With r2SCAN, we obtain for EuSeO3 (space group P-1) a formation energy per atom of -1.97 eV per atom.
With r2SCAN, we obtain for CdSi2As2 (space group P1) a formation energy per atom of -0.10 eV per atom.
Calculations on LiLaTe2 (space group Pnma) with PBE yield a formation energy per atom of -1.35 eV per atom.
Calculations on Al2SiO2N2 (space group Cmc2_1) with r2SCAN yield a formation energy per atom of -2.21 eV per atom.
Calculations on LiLuO2 (space group R-3m) with HSE06 yield a formation energy per atom of -2.94 eV per atom.
Calculations on LiSrNbS4 (space group I-4) with r2SCAN yield a formation energy per atom of -1.54 eV per atom.
Calculations on Mo3PoTe5 (space group P31m) with r²SCAN+D4 yield a formation energy per atom of -0.17 eV per atom.
With r²SCAN+rVV10, we obtain for Cs3YBr6 (space group P2_1/c) a formation energy per atom of -2.12 eV per atom.